1. trigonal SrIrCoO₆(112̄0) surface in P312, 7.6 Å thick film: DFT-PBEsol (remark: doubtful) ionization potential 5.7 eV
2. K2IrBr6 in C2/m, (001) surface, 11.9 Å film: DFT-PBEsol density of states within about 0.2 eV of the Fermi level 0.782 states/eV per atom, spin polarisation near the Fermi level -46.19 %, largest spin moment on one atom 0.499 μB
3. trigonal Nb₂W₄C₃N₃ in P3m1, Ta_Nb (next to 6 C), 25% Ta-doped: TPSS density of states within about 0.4 eV of the Fermi level 0.266 states/eV per atom
4. trigonal Ni₂AgTe₃ in P3̄m1, neutral Ag_Ni (next to 6 Te), 36-atom host supercell: TM density of states within about 0.4 eV of the Fermi level 0.343 states/eV per atom
5. tetragonal KRb₃Cu₂Au₂Cl₄Br₈ in P4̄m2: DFT-HSE06 (remark: doubtful: two programs disagree under PBEsol) computed band gap 1.2 eV
6. hexagonal Ta₃W₃SiGe₂ in P6̄: AM05 (remark: doubtful: it includes the strain energy of another functional's geometry) energy of mixing from TaWSi and TaWGe in the P-62m structure 20.04 meV/atom
7. tetragonal CoAlGe(100) surface in P4/nmm, 5.8 Å thick film: optB86b-vdW work function 4.9 eV
8. cubic Mg₂LaAg in F4̄3m, Zn_Mg (next to 4 Ag and 4 Mg), 1/16 substitution: r2SCAN+SOC (remark: doubtful: it includes the strain energy of another functional's geometry) substitution energy 0.3 eV
9. SrCrNiP2 in I-4m2: DFT-HSE06 (remark: doubtful: it includes the strain energy of another functional's geometry) energy of formation -0.6 eV per atom
10. TlHF2, (100) film, about 9 Å thick (on the ordered crystal's own axes): DFT (LDA) computed band gap 3.5 eV
11. tetragonal Mn₂IrCo₂AuAl₂ in P4̄m2: DFT-PBEsol net moment 1.2 μB per atom
12. monoclinic Ba₂TaN₃(001) surface in C2/c, 19.7 Å thick film: DFT-HSE06 mean distance to the nearest neighbour 2.186 Å, distance between the film's outermost nuclei 18.21 Å, shortest distance between two atoms 1.875 Å
13. Y2PtIn, (110) film, about 10 Å thick (on the ordered crystal's own axes), with Al for the outermost In: DFT-r2SCAN computed band gap 0.0 eV
14. monoclinic AgHg₂InS₄(010) surface in Cm, 8.2 Å thick film: HSEsol (remark: doubtful: it includes the strain energy of another functional's geometry) surface energy 0.3 J/m²
15. monoclinic In₄Ga₂P₃As₃ in Pm, Mg_Ga (next to 1 As and 3 P), 1/4 substitution: DFT-PBEsol substitution energy 0.1 eV
16. orthorhombic K₃Na₂I₅(100) surface in Immm, 9.5 Å thick film: DFT-r2SCAN ionization potential 5.7 eV
17. orthorhombic BaBi₂O₆(010) surface in Fddd, 8.1 Å thick film: MACE-MPA-0 (machine-learned potential) surface energy 0.6 J/m²
18. tetragonal V₄PdS₈ in I4̄m2, neutral Oᵢ, 26-atom host supercell: DFT-r2SCAN largest shift of a host atom 1.486 Å
19. In2SnTe in I-42d, Bi substituting for Sn, 1 in 8: DFT-r2SCAN (remark: doubtful) substitution energy 0.1 eV
20. rhombohedral HfNb₃O₆ in R3̄, La_Hf, 1/4 substitution: DFT-PBEsol (remark: doubtful: two programs disagree under PBEsol) substitution energy 1.5 eV
21. benitoite-type BaSi₄O₉, Br_O (2-fold site), 1/18 substitution: PBEsol+D3(BJ) computed widest gap near the Fermi level 1.734 eV, computed gap between filled and empty levels 0.688 eV
22. tetragonal Ti₅ZnSb₂(101) surface in I4/mcm, 9.2 Å thick film: DFT (LDA) (remark: doubtful: it includes the strain energy of another functional's geometry) surface energy 2.0 J/m²
23. monoclinic PdTe₅(100) surface in P2/m, 15.3 Å thick film: r2SCAN+SOC computed band gap 0.0 eV
24. tetragonal Mg₂PdGa₈ in P4/mmm, neutral V_Ga (site 2 of 3), 33-atom host supercell: DFT-r2SCAN mean outward shift of the defect site's first shell of neighbours -0.045 Å, largest shift of a host atom 0.529 Å
25. rhombohedral Li₂IrCl₆ in R3̄: optB86b-vdW net moment 0.1 μB per atom
26. CoNiZnGe in F-43m, neutral Ge-on-Ni antisite, 32-atom cell, from the pure elements: r2SCAN+rVV10 (remark: doubtful: it includes the strain energy of another functional's geometry) defect formation energy 3.2 eV
27. orthorhombic TiMo₃S₈ in Pmm2, neutral Oᵢ, 24-atom cell, chemical potentials of the pure elements: HSE06+D3(BJ) (remark: doubtful: it includes the strain energy of another functional's geometry) defect formation energy -0.2 eV
28. PdPtSn in P31m, neutral C interstitial, 27-atom cell, from the pure elements: PET-OMat-S (machine-learned potential) defect formation energy 3.1 eV
29. rhombohedral Mo₃S₃I in R3̄, neutral V_Mo, 28-atom cell, chemical potentials of the pure elements: DFT-HSE06 (remark: doubtful: it includes the strain energy of another functional's geometry) defect formation energy 2.3 eV
30. tetragonal perovskite SnTiO₃: mBJ onset of strong absorption (10 per μm) 2.806 eV, reflectance at 589 nm 18.98 %, refractive index at 589 nm 2.544, extinction coefficient at 589 nm 0.000, refractive index at 193 nm 2.576, extinction coefficient at 193 nm 1.505
31. monoclinic Pt₄Pd₃Ni in C2/m: BEEF-vdW density of states within about 0.4 eV of the Fermi level 1.510 states/eV per atom, spin polarisation near the Fermi level -21.64 %, largest spin moment on one atom 0.846 μB
32. Sr2CN2F2 in P-3m1, (11-20) surface, 6.0 Å film: DFT-r2SCAN ionization potential 3.9 eV